DFT results

Q: What does r2SCAN give for an H atom (neighbours Zn at 1.97 Å (which has 4 O); nearest O at 2.06 and 2.45 Å) with the most spin in its sphere at interstitial H (charge 0; as H on metal; nearest metals Zn at 2.0 Å, Ga at 2.5 Å, Zn at 2.6 Å, Ga at 2.8 Å and Ga at 3.2 Å) in InGaZnO₄ with an amorphous structure (remark: a learned potential made the glass; the structure isn't a minimum in HSE06; this form is never the stable one in HSE06)?
A: The ¹H a_iso is 1124 MHz, the smallest-magnitude eigenvalue of the ¹H hyperfine matrix is 1118 MHz, the middle eigenvalue of the ¹H hyperfine matrix (ordered by magnitude) is 1125 MHz and the principal value of A(¹H) with the largest magnitude is 1128 MHz.